Computed values

PBEsol+DMFT run on Ti2ZnCdMg4 [P4/mmm, no. 123], SL with (m, n) = (1, 1) (remark: not the ground state) finished: largest lasting moment of a d shell in the paramagnet = 1.150 μB, largest instantaneous moment of a d shell = 2.115 μB, mass enhancement of the quasiparticles = 1.935
PBEsol+DMFT run on Fe6AlGa [P4/mmm], 1 + 1 superlattice finished: largest lasting moment of a d shell in the paramagnet = 2.257 μB, largest instantaneous moment of a d shell = 2.567 μB
PBEsol+DMFT run on Nb6TlIn [Pm-3, no. 200], SL with (m, n) = (1, 1) finished: largest lasting moment of a d shell in the paramagnet = 0.215 μB, largest instantaneous moment of a d shell = 1.756 μB, mass enhancement of the quasiparticles = 1.153
PBEsol+DMFT run on MnCu4ZnIn2 [P4/mmm, no. 123] finished: largest lasting moment of a d shell in the paramagnet = 3.416 μB, largest instantaneous moment of a d shell = 3.569 μB
PBEsol+DMFT run on LaYFe2C4 [P1, no. 1], SL with (m, n) = (2, 2) finished: largest lasting moment of a d shell in the paramagnet = 0.741 μB, largest instantaneous moment of a d shell = 1.877 μB, mass enhancement of the quasiparticles = 1.742
PBEsol+DMFT run on WC-type molybdenum mononitride [P-6m2, no. 187] finished: largest lasting moment of a d shell in the paramagnet = 0.130 μB, largest instantaneous moment of a d shell = 1.697 μB, mass enhancement of the quasiparticles = 1.112
PBEsol+DMFT run on RuWCo2 [Pmm2, no. 25], SL with (m, n) = (3, 3) finished: largest lasting moment of a d shell in the paramagnet = 0.392 μB, largest instantaneous moment of a d shell = 1.558 μB, mass enhancement of the quasiparticles = 1.417
PBEsol+DMFT run on Ta4ReWCr2 [Pmm2] finished: largest lasting moment of a d shell in the paramagnet = 0.330 μB, largest instantaneous moment of a d shell = 1.952 μB, mass enhancement of the quasiparticles = 1.180
PBEsol+DMFT run on niobium monoselenide [P-6m2, no. 187] finished: largest lasting moment of a d shell in the paramagnet = 0.154 μB, largest instantaneous moment of a d shell = 1.753 μB, mass enhancement of the quasiparticles = 1.142
PBEsol+DMFT run on CuNiO2 [P-4m2, no. 115], SL with (m, n) = (2, 2) finished: largest lasting moment of a d shell in the paramagnet = 1.808 μB, largest instantaneous moment of a d shell = 1.862 μB
PBEsol+DMFT run on Zr4NiCo [I422, no. 97] finished: largest lasting moment of a d shell in the paramagnet = 0.157 μB, largest instantaneous moment of a d shell = 1.437 μB, mass enhancement of the quasiparticles = 1.088
PBEsol+DMFT run on Ti4Mn3Rh [P4/mmm, no. 123] finished: largest lasting moment of a d shell in the paramagnet = 0.591 μB, largest instantaneous moment of a d shell = 2.008 μB, mass enhancement of the quasiparticles = 1.385
PBEsol+DMFT run on CoAgPtNiAl4 [Pmmm, no. 47], SL with (m, n) = (1, 1) finished: largest lasting moment of a d shell in the paramagnet = 0.328 μB, largest instantaneous moment of a d shell = 1.318 μB, mass enhancement of the quasiparticles = 1.343
PBEsol+DMFT run on CrAu5 [Cmmm, no. 65] finished: largest lasting moment of a d shell in the paramagnet = 4.484 μB, largest instantaneous moment of a d shell = 4.545 μB
PBEsol+DMFT run on ScNi4Zn [F-43m, no. 216] finished: largest lasting moment of a d shell in the paramagnet = 0.094 μB, largest instantaneous moment of a d shell = 0.992 μB, mass enhancement of the quasiparticles = 1.507
PBEsol+DMFT run on Ti2CdAu [P4mm], 1 + 1 superlattice finished: largest lasting moment of a d shell in the paramagnet = 0.235 μB, largest instantaneous moment of a d shell = 1.722 μB, mass enhancement of the quasiparticles = 1.230
PBEsol+DMFT run on WFePt2 [P4/mmm, no. 123] finished: largest lasting moment of a d shell in the paramagnet = 2.598 μB, largest instantaneous moment of a d shell = 2.800 μB
PBEsol+DMFT run on Ni3Au [C2/m, no. 12] finished: largest lasting moment of a d shell in the paramagnet = 0.395 μB, largest instantaneous moment of a d shell = 1.029 μB, mass enhancement of the quasiparticles = 2.628
PBEsol+DMFT run on A15 trichromium silicide finished: largest lasting moment of a d shell in the paramagnet = 0.145 μB, largest instantaneous moment of a d shell = 1.917 μB, mass enhancement of the quasiparticles = 1.240
PBEsol+DMFT run on SrCoPdGa [Pmm2], 1 + 1 superlattice finished: largest lasting moment of a d shell in the paramagnet = 0.885 μB, largest instantaneous moment of a d shell = 1.544 μB, mass enhancement of the quasiparticles = 2.534
PBEsol+DMFT run on CrFeSi2 [Fm-3m, no. 225] finished: largest lasting moment of a d shell in the paramagnet = 0.713 μB, largest instantaneous moment of a d shell = 1.948 μB, mass enhancement of the quasiparticles = 1.533
PBEsol+DMFT run on Ti2ZnO [Cmcm, no. 63] finished: largest lasting moment of a d shell in the paramagnet = 0.275 μB, largest instantaneous moment of a d shell = 1.689 μB, mass enhancement of the quasiparticles = 1.306
PBEsol+DMFT run on RuCoCuAl [P4mm, no. 99] finished: largest lasting moment of a d shell in the paramagnet = 0.507 μB, largest instantaneous moment of a d shell = 1.496 μB, mass enhancement of the quasiparticles = 1.609
PBEsol+DMFT run on TaMnO2F4 [P4/mmm], 2 + 2 superlattice (remark: not the ground state) finished: largest lasting moment of a d shell in the paramagnet = 3.863 μB, largest instantaneous moment of a d shell = 3.941 μB